Calculations on gaseous RuEt (name: ethylruthenium) with ωB97M-V//ωB97X-D3(BJ) (remark: a species has a lower, rearranged form) yield a Ru 4d AO contribution to the ionized MO (vertical ionization) of 98 % and an rms radius of the hole orbital for vertical ionization of 1.1 angstrom. Calculations on gaseous RuO2Br (name: bromodioxoruthenium) with ωB97M-V//ωB97X-D3(BJ) yield a Ru 4d AO contribution to the ionized MO (vertical ionization) of 64 %, an O 2p AO contribution to the ionized MO (vertical ionization) of 20 %, a Ru 5s AO contribution to the ionized MO (vertical ionization) of 10 %, a Br 4p AO contribution to the ionized MO (vertical ionization) of 4 % and an rms radius of the hole orbital for vertical ionization of 1.3 angstrom. With ωB97M-V//ωB97X-D3(BJ), we obtain for gaseous RuMeCl2 (name: dichloro(methyl)ruthenium) a Ru 4d AO contribution to the ionized MO (vertical ionization) of 93 % and an rms radius of the hole orbital for vertical ionization of 1.2 angstrom. Calculations on gaseous Ru(OH)2 (name: dihydroxoruthenium) with ωB97M-V//ωB97X-D3(BJ) yield a Ru 4d AO contribution to the ionized MO (vertical ionization) of 46 %, a Ru 5s AO contribution to the ionized MO (vertical ionization) of 28 %, an O 2p AO contribution to the ionized MO (vertical ionization) of 22 % and an rms radius of the hole orbital for vertical ionization of 1.5 angstrom. With ωB97M-V//ωB97X-D3(BJ), we obtain for gaseous RuI4 (name: ruthenium tetraiodide) a Ru 4d AO contribution to the ionized MO (vertical ionization) of 52 %, an I 5p AO contribution to the ionized MO (vertical ionization) of 47 % and an rms radius of the hole orbital for vertical ionization of 2.1 angstrom. With ωB97M-V//ωB97X-D3(BJ), we obtain for gaseous RuCp(CO) (name: carbonyl(cyclopentadienyl)ruthenium) a Ru 4d AO contribution to the ionized MO (vertical ionization) of 52 %, a C 2p AO contribution to the ionized MO (vertical ionization) of 41 %, an O 2p AO contribution to the ionized MO (vertical ionization) of 4 % and an rms radius of the hole orbital for vertical ionization of 1.8 angstrom. With ωB97M-V//ωB97X-D3(BJ), we obtain for gaseous RuI(CO)4 (name: tetracarbonyliodoruthenium) a Ru 4d AO contribution to the ionized MO (vertical ionization) of 41 %, a C 2p AO contribution to the ionized MO (vertical ionization) of 17 %, an I 5p AO contribution to the ionized MO (vertical ionization) of 15 %, a C 2s AO contribution to the ionized MO (vertical ionization) of 12 %, an O 2p AO contribution to the ionized MO (vertical ionization) of 8 % and a share of the vertical-ionization hole orbital not accounted for by the isolated atoms' occupied shells of 5 %. With ωB97M-V//ωB97X-D3(BJ), we obtain for gaseous RuCl2Br2 (name: dibromodichlororuthenium) a Ru 4d AO contribution to the ionized MO (vertical ionization) of 54 %, a Br 4p AO contribution to the ionized MO (vertical ionization) of 26 %, a Cl 3p AO contribution to the ionized MO (vertical ionization) of 20 % and an rms radius of the hole orbital for vertical ionization of 1.9 angstrom. Calculations on gaseous RuF4 (name: ruthenium tetrafluoride) with ωB97M-V//ωB97X-D3(BJ) yield a Ru 4d AO contribution to the ionized MO (vertical ionization) of 51 %, a F 2p AO contribution to the ionized MO (vertical ionization) of 46 % and an rms radius of the hole orbital for vertical ionization of 1.4 angstrom. With ωB97M-V//ωB97X-D3(BJ), we obtain for gaseous RuBr (name: ruthenium monobromide) a Ru 4d AO contribution to the ionized MO (vertical ionization) of 88 %, a Br 4p AO contribution to the ionized MO (vertical ionization) of 11 % and an rms radius of the hole orbital for vertical ionization of 1.3 angstrom. With ωB97M-V//ωB97X-D3(BJ), we obtain for gaseous RuH4 (name: ruthenium tetrahydride) a Ru 4d AO contribution to the ionized MO (vertical ionization) of 100 % and an rms radius of the hole orbital for vertical ionization of 1.0 angstrom. Calculations on gaseous RuF(CO) (name: carbonylfluororuthenium) with ωB97M-V//ωB97X-D3(BJ) (remark: not a one-electron transition, so may not be a spectrum's first strong band) yield a Ru 4d AO contribution to the ionized MO (vertical ionization) of 76 %, a F 2p AO contribution to the ionized MO (vertical ionization) of 10 %, an O 2p AO contribution to the ionized MO (vertical ionization) of 7 %, a C 2p AO contribution to the ionized MO (vertical ionization) of 6 % and an rms radius of the hole orbital for vertical ionization of 1.4 angstrom.